| formula | case | functional | remark | result |
|---|---|---|---|---|
| diamond cubic silicon | C_Si-Au_Si complex, charge +1, Cs but nearly C3v symmetry, local vibrational mode: the highest of 2, mainly a stretch of Si-C | HSE06 at r²SCAN's lattice | - | harmonic wavenumber for a supercell of 64 lattice sites with single-k-point sampling 693 cm-1 |
| amorphous 3:1:2 indium-gallium-zinc oxide | Zn atom (neighbours O at 1.96, 1.97 and 1.99 Å; H at 1.70 Å; nearest metal Ga at 2.98 Å; 1.7 Å from the defect) at an O vacancy holding two H (charge +2; as one H on metal and a hydroxyl; the missing O was bonded to 1 In, 1 Ga and 2 Zn; nearest metals Zn at 1.7 Å, Ga at 2.0 Å, Zn at 2.1 Å, In at 3.0 Å and Ga at 3.4 Å) | r²SCAN ΔSCF | not checked against measurements; a learned potential made the glass; includes a lasting rearrangement of the glass; without the cell's charged background, about 0.2 eV higher per unit of positive charge | Zn 2p XPS binding energy shift vs. the mean over Zn atoms in the defect-free film 0.59 eV |
| polar orthorhombic (Pca21) ZrO₂ with Sc on 6.25% of the cation sites and compensating vacancies on 1.56% of the O sites | (001) film at -2% biaxial strain, one quasi-random Zr30Sc2O63 cell, uniform polarization reversal with the polar and spacer layers swapping roles | HSE06 on r²SCAN+rVV10 geometries | not checked against measurements | polarization switching barrier 36.6 meV per formula unit |
| ring-C5 adsorbed on Ir(211) | ring-C5: a ring of bare carbon atoms | RPBE//rev-vdW-DF2 | the same calculation in rev-vdW-DF2 missed its lab check | formation energy with CH₄(g) and H₂(g) as reference states 10.66 eV |
| interstitial H near the interface of SiO2 on the polar faces of GaN | 4.8 Å into the GaN from interface 2, the N face, (000-1), of GaN against SiO2, bonded to 1 N at charge +1, bonded to 3 Ga at charge -1 | HSE06 | one site in one model; this method missed its lab check; includes rebonding | total mass-weighted displacement, +1/-1 8.6 amu^½ Å |
| a-InGaZnO₄ (cooling rate 3 K/ps) | Ga atom (neighbours O at 1.79, 1.85, 1.89 and 1.92 Å; nearest metal Zn at 2.82 Å; 4.07 Å from the defect) at an O vacancy holding one H (charge 0; as H on metal; the missing O was bonded to 1 In, 1 Ga and 1 Zn; nearest metals Zn at 1.7 Å, In at 2.0 Å, Ga at 2.4 Å, Ga at 3.4 Å and Ga at 3.6 Å) | LAK on r²SCAN geometries | a learned potential made the glass; this form is never the stable one in HSE06 | integrated s spin density within the atom's PAW sphere 0.002 electrons; p contribution to the atom's net spin in its projector augmented-wave (PAW) sphere 0.002 electrons; d-orbital spin population in the atom's PAW sphere 0.001 electrons |
| α-cristobalite SiO₂(101) slab bearing 4.9 fluorine atoms per square nanometer | recoil ejection of F from the surface, kick along the outward normal to the F atom, which has 1 F-Si bond to the surface and is outermost, 1.63 nm² cell at 0 K | r²SCAN molecular dynamics | not checked against measurements | estimated residual outward kinetic energy of F after escape, for a recoil energy of 8.315 eV 0.11 eV; estimated residual outward kinetic energy of F after escape, for a recoil energy of 10.18 eV 2.41 eV |
| the gas-phase silylation Ga(CH3)3 + SiH4 → Ga(SiH3)(CH3)2 + CH4 | - | r²SCAN-D4//ωB97X-D3(BJ) | not checked against measurements | H(TS) − H(separated reactants) at 298 K on the singlet (S = 0) surface 115.9 kJ mol⁻¹ |
| 4H-silicon carbide | P–vacancy pair moving on the Si sublattice, path: the lowest for long-range travel within one plane, charge +1 | PBEsol | a change of spin could lower the barrier; a rival form or path lies close; not checked against measurements | ΔP_min, lowest principal value of the transition-state elastic dipole tensor less the orientational average of the ground-state one (P > 0 for expansion) -2.8 eV; ΔP2 (ΔP1 ≤ ΔP2 ≤ ΔP3), principal values of the saddle-point elastic dipole minus the orientation-averaged ground-state dipole, positive = expansive 15.9 eV; max. principal value of the migration dipole tensor, transition state minus orientational average of the ground state (> 0 for expansion) 28.7 eV |
| a-Ga-Zn-O (cation ratio Ga:Zn = 5:1) | 13 O atoms (those within 4 Å of the defect) at an O vacancy (charge 0; the missing O was bonded to 2 Ga and 2 Zn; nearest metals Ga at 1.5 Å, Ga at 1.7 Å, Zn at 2.5 Å, Zn at 2.6 Å and Ga at 3.3 Å) | r²SCAN | not checked against measurements; a learned potential made the glass | average initial-state O 1s core-level binding energy shift relative to the same atoms in the defect-free structure -0.03 eV |
| amorphous Al2O3 with 7.2 OH per nm² | tetrakis(dimethylamido)molybdenum adsorbed on a full inhibitor layer of (dimethylamino)trimethylsilane (bound by SiMe3(NMe2) + H* → SiC3H9* + C2H7N; 2.7 per nm²), 1.11 nm² cell | rev-vdW-DF2//r²SCAN+rVV10 | not checked against measurements; one patch of a glass that a learned potential made; the slab has a lower form | molecular adsorption energy, E(surface + molecule) − E(surface) − E(molecule) -0.60 eV |
| electron-impact dissociative attachment of MnH(CO)₄ gas forming Mn(CO)₄ and H⁻ | - | r²SCAN-D4//ωB97X-D3(BJ) | not checked against measurements; a ground state's spin is unsure | 0 K thermochemical threshold energy 2.02 eV |
| ZnO (P63mc) with F on 6.25% of the O sites (2.6×10²¹ cm⁻³) | periodic array of neutral dopants, at the undoped r2SCAN lattice, no spin-orbit coupling | TASK on r²SCAN geometries | not checked against measurements | penetration of the Fermi level into the conduction band 1.681 eV |
| polar orthorhombic (Pca21) ZrO₂ with Mg on 3.12% of the cation sites and compensating vacancies on 1.56% of the O sites | (111) film at 0% biaxial strain, one quasi-random Zr31MgO63 cell, single domain, axis 1 the long one and 3 along the polarization as counted from fluorite | r²SCAN | not checked against measurements | piezoelectric constant e33 -1.34 C m⁻²; piezoelectric constant e31 -1.83 C m⁻²; piezoelectric constant e32 -1.84 C m⁻²; piezoelectric constant e15 -0.30 C m⁻²; piezoelectric constant e24 0.70 C m⁻² |
| short-circuited capacitor of tetragonal P4mm BaTiO₃(001) with Ir-terminated IrAl(001) electrodes | 16 cation planes thick, ending in TiO2 below and BaO above, CsCl-type IrAl strained to fit the film, abrupt single-domain model | RPBE on r²SCAN+rVV10 geometries | not checked against measurements; the electrode is strained by up to 6.2% | energy per unit area for upward polarization relative to downward -1.15 J/m^2 |
| As in place of one Mo atom 2.1 Å below the Mo(110) surface | - | r²SCAN+rVV10 on rescaled rev-vdW-DF2 geometries | the same calculation in rev-vdW-DF2 missed its lab check on pure metals | energy change on replacing one molybdenum atom with arsenic drawn from gaseous AsH₃ less 3/2 H₂, the removed atom going to solid molybdenum -0.06 eV; seg. energy (ref. like site at depth 4.4 Å, negative favors this site) 0.18 eV |